Calculated properties

When CsMgBeCl5 [P1, #1] is calculated with DFT-HSE06, the bulk modulus is 7 GPa.

When Y2Cu2In [Immm, #71] is calculated with DFT-PBEsol, the bulk modulus is 82 GPa.

When Ba4As [Pm-3m, #221] is calculated with SevenNet-0 (machine-learned potential), the bulk modulus is 42 GPa.

We ran PET-MAD-S 1.6 (machine-learned potential) on Pt3IrSi2 [P-4m2] and found that its bulk modulus is 214 GPa.

We ran PET-OMat-S (machine-learned potential) on Na6OTe2 [P-3m1, #164] and found that its bulk modulus is 25 GPa.

When Sn3CGe2 [I-4m2, #119] is calculated with HSE12s, the bulk modulus is 74 GPa.

When In2TeS4 [I4/m, #87] is calculated with PET-OMAD-S (machine-learned potential), the bulk modulus is 21 GPa.

We ran vdW-DF on B3PAsSb [Imm2, #44] and found that its bulk modulus is 112 GPa.